r2SCAN+rVV10 predicts that wurtzite GaN with Sc on 33.3% of the cation sites, with the dopants confined to every second basal plane (stress-free, Ga32Sc16N48 cell) has a density of 5.101 g/cm³, an effective polar phonon frequency (perpendicular to c) of 536 cm-1 and an effective polar phonon frequency (along c) of 491 cm-1.
r2SCAN+rVV10 predicts that wurtzite AlN doped with Ge (6.25% of cation sites), charge-compensated by cation vacancies (2.08% of cation sites) (fully relaxed, single Al44Ge3N48 SQS) has a density of 3.449 g/cm³, an effective polar phonon frequency (perpendicular to c) of 663 cm-1 and an effective polar phonon frequency (along c) of 577 cm-1.
r2SCAN+rVV10 predicts that polar orthorhombic (Pca21) Hf0.5Zr0.5O2 with N on 6.25% of the anion sites and compensating vacancies on 3.12% of the O sites (stress-free, one quasi-random Hf16Zr16O58N4 cell) has a density of 8.203 g/cm³ and an effective polar phonon frequency of 277 cm-1.
r2SCAN+rVV10 gives the polar Pca2₁ phase of ZrO2 with 6.25 cat.% La and compensating vacancies on 1.56% of O sites ((001) film, in-plane biaxial strain +1%, a single quasi-random Zr30La2O63 configuration) a density of 5.956 g/cm³ and an effective polar phonon frequency of 283 cm-1.